Calculated properties

Compound, Space group, Theory, Result, measured
tetragonal Pd4Nb5Si4, No. 87, r²SCAN, "ε″ (interband, 0.5 eV) 76; ε″ (interband, 0.75 eV) 53; ε″ (interband, 1 eV) 41; ε″ (interband, 1.25 eV) 32; ε″ (interband, 1.5 eV) 27; ε″ (interband, 2 eV) 21", -
hexagonal In9Ni2Sr, No. 191, r²SCAN, size of the Ni NMR quadrupolar coupling CQ 3.89 MHz; maximum nickel nuclear quadrupole resonance (NQR) frequency 1.95 MHz, -
hexagonal Sc3ZnN2, No. 194, r²SCAN, bulk modulus B 125 GPa, -
triclinic RbAuS2O8, No. 2, r²SCAN, E(VB) − E(VB−1) 0.21 eV, -
tetragonal IrCo2Nb2, No. 127, r²SCAN, mean imaginary part of the interband dielectric function from 800 to 2500 nm 39, -
tetragonal Al5NiZr, No. 123, r²SCAN, real dielectric function ε1(633 nm) 3.7; imaginary relative permittivity (2nk) at 633 nm 19, -
PtCu2Au6, C2/m, r²SCAN, L* value 81; CIE a* 1; color parameter b* 7; chroma in the CIE L*a*b* colour space 7, -
monoclinic Pd3MgAs2, No. 12, r²SCAN, Pd 4d PDOS per atom integrated over occupied states 9.2; occupied Pd 4d band centre relative to EF -3.47 eV; As 4s PDOS per atom integrated over occupied states 1.7; occupied As 4s band centre relative to EF -11.72 eV; As 4p PDOS per atom integrated over occupied states 3.8; occupied As 4p band centre relative to EF -4.16 eV, -
tetragonal Ir2MgY3, No. 123, r²SCAN, total DOS at the Fermi energy calculated with SOC 0.50 per eV per atom; E_coh (SOC) 5.08 eV/atom, -
La15In4Al, P4/mmm, r²SCAN, La 5d partial density of states at the Fermi level per eV per La atom 1.24; La 4f partial density of states at the Fermi level per eV per La atom 0.13; In 5s partial density of states at the Fermi level per eV per In atom 0.008; In 5p partial density of states at the Fermi level per eV per In atom 0.64; Al 3p partial density of states at the Fermi level per eV per Al atom 0.67, -
LiAlO2, I41/amd, r²SCAN, E_f -2.9 eV/atom, LiAlO2 (phase not stated): formation enthalpy = -1188.7 kJ/mol (298 K)
rhombohedral AgB3F12, No. 161, r²SCAN, volume 13 A^3/atom, -
monoclinic CoMn2, No. 12, r²SCAN, maximum ρλ over the transport axes 38.0 ×10⁻¹⁶ Ω m², -
monoclinic AuK3O3, No. 14, r²SCAN, K 3p PDOS per atom integrated over occupied states 5.9; centroid of the occupied K 3p PDOS (E_VBM = 0) -13.06 eV; Au 5d PDOS per atom integrated over occupied states 8.8; centroid of the occupied Au 5d PDOS (E_VBM = 0) -4.21 eV; O 2p PDOS per atom integrated over occupied states 5.1; centroid of the occupied O 2p PDOS (E_VBM = 0) -1.88 eV, -
monoclinic Rh5CsTe8, No. 12, r2SCAN+rVV10, total DOS at the Fermi energy calculated with SOC 0.33 per eV per atom, -
orthorhombic PaSr2Se4, No. 55, r2SCAN+rVV10, E_above_hull 20 meV atom⁻¹; cohesive energy (E_coh) 5.14 eV/atom; theoretical density 5.64 g/cm3; energy of formation including the spin-orbit interaction -2.054 eV/atom, -
rhombohedral Sn3CoLi2O8, No. 166, r2SCAN+U, electron DOS mass mde 0.38 mₑ; effective conduction band density of states (300 K) 5.9e+18 cm^-3; ΔE to next CB (same spin) 1.26 eV; mh 16 mₑ; DOS effective mass m*_DOS (holes) 13 mₑ; effective DOS Nv (T = 300 K) 1.2e+21 cm^-3, -
orthorhombic HfCu3S4, No. 38, r²SCAN, absorption cross section per unit volume of a small sphere in water from 400 to 700 nm 10 μm²/μm³; absorption cross section per unit volume of a small sphere in water from 700 to 1350 nm 10 μm²/μm³, -
rhombohedral CrTa12, No. 166, r²SCAN, bare Drude plasma energy 2.44 eV; smallest principal value of unscreened ħω_p 2.17 eV; lowest plasmon energy ħω_pl 21.50 eV; quasi-static Q_LSPR (−ε1/ε2) at 633 nm 0.09; fraction of incident sunlight absorbed by an opaque specimen 39 %; daylight transmittance of a 10 nm film 15 %, -
tetragonal ZnCu4La2Ge3, No. 115, r²SCAN, density of states at the Fermi level 0.39 per eV per atom, -
orthorhombic W2TiSi6, No. 21, r²SCAN, bare Drude plasma energy 2.51 eV; smallest principal value of unscreened ħω_p 2.02 eV; lowest plasmon energy ħω_pl 21.53 eV; fraction of incident sunlight absorbed by an opaque specimen 51 %; daylight transmittance of a 10 nm film 17 %; hyperbolic window width 0.00 eV, -
Mn2P2O7, P21/c, r2SCAN+U, me* (6° from [001]) 0.47 mₑ; electron m* (∥ b) 0.48 mₑ; me* at 6° from the (100) plane normal 0.52 mₑ, -
orthorhombic HfNiTe2, No. 64, r2SCAN+rVV10, mean Bader effective charge QB of Ni -0.36 e; mean Bader effective charge QB of Hf 1.62 e; mean Bader effective charge QB of Te -0.63 e, -
orthorhombic CuYPbSe3, No. 63, r2SCAN shifted to the HSE06 gap, refractive index in the long-wavelength limit 3.03; optical dielectric constant 9.18; optical constant n at 589 nm 3.48; static electronic birefringence 0.162; Δn(589 nm) 0.269; optical absorption edge at 1 μm⁻¹ (direct transitions only) 2.23 eV, -